{"compound": "awaruite (Ni3Fe)", "system": "Ni-site Rh (RhNi), 1 in 24", "method": "HSE03", "remark": "doubtful", "total spin moment per cell [μ_B]": 47.3}
{"compound": "In3Al2As4Sb", "space_group": "Imm2", "method": "HLE16", "average electron effective mass [mₑ]": 0.05}
{"compound": "Hf5Zn", "space_group": "Cmmm", "method": "DFT-r2SCAN", "unit-cell edge length a [angstrom]": 4.390, "b-axis length [angstrom]": 13.00, "lattice constant c [angstrom]": 4.361, "ρ [g cm⁻³]": 12.78, "average distance from each atom to its closest neighbor [angstrom]": 3.055, "minimum nearest-neighbour distance [angstrom]": 3.053}
{"compound": "V2Rh3(010) slab", "space_group": "Immm", "system": "7.1 Å film", "method": "DFT-HSE06", "remark": "doubtful: it includes the strain energy of another functional's geometry", "E_surf [J/m²]": 2.80}
{"compound": "Ni", "space_group": "Fm-3m", "system": "(111) surface, 18.0 Å film", "method": "DFT-PBEsol", "E_surf [J/m²]": 2.26, "experimental value": "Ni (Fm-3m): mean surface energy 2.28 J/m² (solid-vapor surface)"}
{"compound": "Pt7PdGe2Si6", "space_group": "Pm", "system": "neutral Pt vacancy (VPt) (site 2 of 7), 32-atom cell, from the pure elements", "method": "DFT-r2SCAN", "energy of formation [eV]": 2.33}
{"compound": "AgCu2SnSe4", "space_group": "I-42m", "method": "DFT-HSE06", "D(E) averaged from about 0.4 eV below to about 0.4 eV above EF [states/eV per atom]": 0.449}
{"compound": "Fe2GeSi", "space_group": "P4/mmm", "system": "Si-site Sb (SbSi), 1 in 8", "method": "DFT-r2SCAN", "remark": "doubtful: the average over energy may be far from the value at the Fermi level itself, and can even change the other way", "D(E) averaged from about 0.4 eV below to about 0.4 eV above EF [states/eV per atom]": 0.595}
{"compound": "cubic tantalum(IV) carbide", "system": "Ta-site Na (NaTa), 1 in 27", "method": "DFT-PBEsol", "remark": "doubtful", "substitution energy [eV]": 3.48}
{"compound": "Ag2In3(100) slab", "space_group": "C2/m", "system": "13.5 Å film", "method": "DFT-PBEsol", "workfunction [eV]": 4.10}
{"compound": "WPtNi(110) slab", "space_group": "I4mm", "system": "5.8 Å film", "method": "vdW-DF-C09", "remark": "doubtful: it includes the strain energy of another functional's geometry", "E_surf [J/m²]": 3.33}
{"compound": "CsHgAlF6", "space_group": "P312", "system": "neutral Hg interstitial (Hg_i), 27-atom cell, from the pure elements", "method": "DFT (LDA)", "remark": "doubtful: it includes the strain energy of another functional's geometry", "energy of formation [eV]": 0.54}
{"compound": "lanthanum lutetium oxide (LaLuO3)", "space_group": "P3m1", "system": "(11-20) surface plane, 7.5 Å film", "method": "DFT-HSE06", "calculated minimum direct band gap [eV]": 4.149, "experimental value": "bulk LaLuO3 (perovskite, Pnma): optical gap 5.6 eV"}
{"compound": "Au3Sn2Bi2", "space_group": "C2/m", "system": "Bi-site As (AsBi), 12.5% As", "method": "DFT (LDA)", "D(E) averaged from about 0.4 eV below to about 0.4 eV above EF [states/eV per atom]": 0.404}
{"compound": "ScNbC2", "space_group": "P63/mmc", "system": "Sc-site La (LaSc), 1 in 8", "method": "optPBE-vdW", "substitution energy [eV]": 3.52}
{"compound": "Ba3Sr3La2In8", "space_group": "I4/mmm", "method": "MS1", "remark": "doubtful: it includes the strain energy of another functional's geometry", "enthalpy of mixing ΔH_mix from the P4/mmm end members Sr3LaIn4 and Ba3LaIn4 [meV per atom]": 2.429}
{"compound": "Co2TeO3Cl2", "space_group": "P21/m", "method": "HISS", "largest atomic spin magnetic moment [μ_B]": 2.686}
{"compound": "TiTaMoAl", "space_group": "P4mm", "system": "Nb substituting for Ta, 1 in 8", "method": "PET-OMAD-S (machine-learned potential)", "substitution energy [eV]": 0.05}
{"compound": "Nb3Cr", "space_group": "Fm-3m", "system": "(110) surface, 11.2 Å film", "method": "DFT-r2SCAN", "E_surf [J/m²]": 2.36}
{"compound": "Ta2Ni3Zn(10-10) slab", "space_group": "P63/mmc", "system": "4.2 Å film", "method": "DFT-HSE06", "calculated E_gap [eV]": 0.00}
{"compound": "HfNb2TiO8", "space_group": "C2", "system": "neutral O vacancy (VO) (next to 1 Hf and 2 Nb), 36-atom cell, from the pure elements", "method": "DFT-r2SCAN", "energy of formation [eV]": 5.92}
{"compound": "W2GeSi3", "space_group": "P21/m", "system": "Ge-site As (AsGe), 1 in 4", "method": "r2SCAN+D3(BJ)-ATM", "D(E) averaged from about 0.4 eV below to about 0.4 eV above EF [states/eV per atom]": 0.166}
{"compound": "stannite CZGeS", "system": "Zn-site C (CZn), 1 in 5", "method": "HISS", "remark": "doubtful", "calculated largest energy gap near the Fermi level [eV]": 1.107, "experimental value": "undoped Cu2ZnGeS4 (stannite, I-42m): band gap 2.25 eV (300 K, direct)"}
{"compound": "Hf3ZrBi2As2(11-20) slab", "space_group": "P3m1", "system": "9.8 Å film", "method": "DFT-HSE06", "D(E) averaged from about 0.2 eV below to about 0.2 eV above EF [states/eV per atom]": 0.311}